Computed values

We ran DFT (PBEsol) on Ni₄Pt₃ (space group Imm2, #44) and found that its density is 15.48 g/cm³, its mean distance to the nearest neighbour is 2.502 Å, its lattice constant a is 2.656 Å, its lattice constant b is 3.569 Å, its lattice constant c is 18.57 Å and its mean distance from the Ni site to its 12 nearest neighbours is 2.585 Å.

When MoSe₃ (space group Cmcm, #63) is calculated with rVV10, the density is 5.433 g/cm³, the mean distance to the nearest neighbour is 2.421 Å, the lattice constant a is 4.867 Å, the lattice constant b is 16.89 Å, the lattice constant c is 4.950 Å and the mean distance from the Se site to its first shell of neighbours is 2.505 Å.

When AlBr₆Mg (space group Fm3̄m, #225) is calculated with DFT (r2SCAN), the density is 3.277 g/cm³, the mean distance to the nearest neighbour is 2.499 Å, the lattice constant a is 10.25 Å and the mean distance from the Mg site to its 6 nearest neighbours is 2.645 Å.

We ran DFT (r2SCAN) on CdO₃Sn (space group R3̄, #148) (R-3 order with 62% unlike pairs) and found that its density is 7.144 g/cm³, its mean distance to the nearest neighbour is 2.069 Å, its lattice constant a is 5.547 Å and its lattice constant c is 29.22 Å. When CdO3Sn (perovskite type, Pnma) is measured, the density is 7.615 g/cm³ (X-ray cell volume).

We ran DFT (r2SCAN) on BaCa₂CdSnZn₂ (space group R3m, #160) and found that its density is 4.716 g/cm³, its mean distance to the nearest neighbour is 3.001 Å, its lattice constant a is 4.797 Å, its lattice constant c is 30.70 Å and its mean distance from the Sn site to its 3 nearest neighbours is 2.792 Å.

When FeLa₂O₄ (space group I4/mmm, #139) is calculated with DFT (PBEsol), the density is 7.269 g/cm³, the mean distance to the nearest neighbour is 2.131 Å, the lattice constant a is 3.756 Å, the lattice constant c is 12.88 Å and the mean distance from the Fe site to its 4 nearest neighbours is 1.878 Å.

When TaWNbC3 (space group P3m1) is calculated with DFT (r2SCAN), the density is 12.51 g/cm³, the mean distance to the nearest neighbour is 2.207 Å, the lattice constant a is 3.139 Å, the lattice constant c is 7.678 Å and the mean distance from the Ta site to its 6 nearest neighbours is 2.223 Å.

We ran DFT (r2SCAN) on In₃NiPt (space group P2/m, #10) and found that its density is 10.41 g/cm³, its mean distance to the nearest neighbour is 2.699 Å, its lattice constant a is 5.422 Å, its lattice constant b is 4.502 Å, its lattice constant c is 7.813 Å and its β of the conventional cell is 90.23 °.

When Sc5PdIn4 (space group P4/mmm) is calculated with DFT (r2SCAN), the density is 6.098 g/cm³, the mean distance to the nearest neighbour is 3.033 Å, the lattice constant a is 3.275 Å, the lattice constant c is 20.07 Å and the mean distance from the In site to its 12 nearest neighbours is 3.177 Å.

When Mn₄Pd₅ (space group I4/mmm, #139) is calculated with DFT (PBEsol) (remark: not the ground state), the density is 9.659 g/cm³, the mean distance to the nearest neighbour is 2.686 Å, the lattice constant a is 8.334 Å, the lattice constant c is 3.722 Å and the mean distance from the Pd site to its 8 nearest neighbours is 2.711 Å.

When Fe₂InMn (space group P4/mmm, #123) is calculated with DFT (PBEsol), the density is 8.567 g/cm³, the mean distance to the nearest neighbour is 2.629 Å, the lattice constant a is 3.718 Å, the lattice constant c is 3.947 Å and the mean distance from the In site to its 12 nearest neighbours is 2.684 Å.

We ran DFT (r2SCAN) on Ba₃O₉RuTiZr (space group Amm2, #38) and found that its density is 6.543 g/cm³, its mean distance to the nearest neighbour is 2.164 Å, its lattice constant a is 4.086 Å, its lattice constant b is 5.743 Å, its lattice constant c is 17.22 Å and its mean distance from the Ba site to its first shell of neighbours is 2.875 Å.

When AsSbSe₄ (space group P1̄, #2) is calculated with HSE06+D3, the density is 4.891 g/cm³, the mean distance to the nearest neighbour is 2.427 Å, the lattice constant a is 5.891 Å, the lattice constant b is 8.231 Å, the lattice constant c is 8.139 Å and the mean distance from the As site to its 5 nearest neighbours is 2.779 Å.

We ran DFT (PBEsol) on Bi₂NbSi₂Zr (space group P4mm, #99) and found that its density is 9.100 g/cm³, its mean distance to the nearest neighbour is 2.771 Å, its lattice constant a is 3.736 Å, its lattice constant c is 8.604 Å and its mean distance from the Bi site to its 9 nearest neighbours is 3.162 Å.

We ran DFT (r2SCAN) on LiPtSn (space group F4̄3m, #216) and found that its density is 9.119 g/cm³, its mean distance to the nearest neighbour is 2.667 Å, its lattice constant a is 6.159 Å and its mean distance from the Li site to its 4 nearest neighbours is 2.667 Å.

When In₄Sb₃Se (space group Pmm2, #25) is calculated with DFT (r2SCAN), the density is 6.755 g/cm³, the mean distance to the nearest neighbour is 3.004 Å, the lattice constant a is 4.208 Å, the lattice constant b is 7.259 Å, the lattice constant c is 7.271 Å and the mean distance from the In site to its 6 nearest neighbours is 3.030 Å.

We ran r2SCAN+rVV10 on MoSSe₅Sn₂ (space group P3m1, #156) and found that its density is 5.864 g/cm³, its mean distance to the nearest neighbour is 2.626 Å, its lattice constant a is 3.678 Å, its lattice constant c is 18.38 Å and its mean distance from the Mo site to its 6 nearest neighbours is 2.552 Å.

We ran rev-vdW-DF2 on CdBrI (space group P63mc) (at 4 GPa) and found that its density is 6.171 g/cm³, its mean distance to the nearest neighbour is 2.831 Å and its mean distance from the Cd site to its 6 nearest neighbours is 2.852 Å.

When Ba₂NiPtS₆ (space group P3m1, #156) is calculated with DFT (PBEsol), the density is 5.532 g/cm³, the mean distance to the nearest neighbour is 2.488 Å, the lattice constant a is 6.520 Å, the lattice constant c is 5.876 Å and the mean distance from the S site to its 2 nearest neighbours is 2.329 Å.

We ran DFT (r2SCAN) on LiZn2SbSe4 (space group I-42m) and found that its density is 4.646 g/cm³, its mean distance to the nearest neighbour is 2.520 Å, its lattice constant a is 5.810 Å, its lattice constant c is 12.19 Å and its mean distance from the Zn site to its 4 nearest neighbours is 2.476 Å.

We ran HSE06+D3 on F₄Sn (space group C2/c, #15) and found that its density is 5.760 g/cm³, its lattice constant b is 4.893 Å, its lattice constant c is 6.901 Å and its β of the conventional cell is 94.07 °. Experimentally, F4Sn (tetragonal, I4/mmm) has a density of 4.78 g/cm³ (298 K).

We ran DFT (PBEsol) on BrCl₂Cu₃Te₆ (space group P1, #1) and found that its density is 6.061 g/cm³, its mean distance to the nearest neighbour is 2.503 Å, its lattice constant a is 6.102 Å, its lattice constant b is 6.141 Å, its lattice constant c is 9.143 Å and its mean distance from the Cu site to its 4 nearest neighbours is 2.532 Å.

When CuNi₂Ti₅ (space group P4₂/mmc, #131) is calculated with DFT (r2SCAN), the density is 6.111 g/cm³, the mean distance to the nearest neighbour is 2.632 Å, the lattice constant a is 6.131 Å and the lattice constant c is 6.075 Å.

We ran hybrid DFT (HSE06) on Cd₄HgSe₅ (space group I4̄, #82) and found that its density is 5.956 g/cm³, its mean distance to the nearest neighbour is 2.662 Å, its lattice constant a is 9.733 Å, its lattice constant c is 6.152 Å and its mean distance from the Hg site to its 4 nearest neighbours is 2.677 Å.

We ran HSE06+D3 on ClSSc (space group R3m, #160) and found that its density is 2.113 g/cm³, its mean distance to the nearest neighbour is 2.335 Å, its lattice constant a is 4.059 Å, its lattice constant c is 18.58 Å and its mean distance from the Sc site to its 4 nearest neighbours is 2.427 Å.

When AlNaSe₂ (space group I4̄2d, #122) is calculated with DFT (PBEsol), the density is 3.340 g/cm³, the mean distance to the nearest neighbour is 2.517 Å, the lattice constant a is 6.642 Å, the lattice constant c is 9.372 Å and the mean distance from the Na site to its 4 nearest neighbours is 2.893 Å.

We ran rVV10 on Ca₂ClCrO₃ (space group P4/nmm, #129) and found that its density is 3.545 g/cm³, its mean distance to the nearest neighbour is 2.173 Å, its lattice constant a is 3.868 Å, its lattice constant c is 13.50 Å and its mean distance from the Cl site to its 9 nearest neighbours is 3.059 Å.

We ran DFT (r2SCAN) on Cd₂Hg₂SSe₂Te (space group Amm2, #38) and found that its density is 6.557 g/cm³, its mean distance to the nearest neighbour is 2.639 Å, its lattice constant a is 4.394 Å, its lattice constant b is 8.804 Å, its lattice constant c is 12.35 Å and its mean distance from the Hg site to its 4 nearest neighbours is 2.702 Å.

We ran DFT (PBEsol) on AlCoRu (space group P3m1, #156) and found that its density is 8.015 g/cm³, its mean distance to the nearest neighbour is 2.516 Å, its lattice constant a is 2.686 Å, its lattice constant c is 12.40 Å and its mean distance from the Ru site to its 12 nearest neighbours is 2.645 Å.

When Cd₂Mg₅S₇ (space group R3m, #160) is calculated with DFT (r2SCAN), the density is 2.892 g/cm³, the mean distance to the nearest neighbour is 2.460 Å, the lattice constant a is 4.055 Å, the lattice constant c is 69.04 Å and the mean distance from the Mg site to its 4 nearest neighbours is 2.458 Å.

We ran DFT (r2SCAN) on Mg2Hg3SeSTe3 (space group C2221) and found that its density is 6.014 g/cm³, its mean distance to the nearest neighbour is 2.699 Å, its lattice constant a is 6.367 Å, its lattice constant b is 31.17 Å, its lattice constant c is 6.368 Å and its mean distance from the Hg site to its 4 nearest neighbours is 2.712 Å.

We ran hybrid DFT (HSE06) on HgMg₂S₄Zn (space group R3m, #160) and found that its density is 4.038 g/cm³, its mean distance to the nearest neighbour is 2.427 Å, its lattice constant a is 4.008 Å, its lattice constant c is 39.27 Å and its mean distance from the Mg site to its 4 nearest neighbours is 2.448 Å.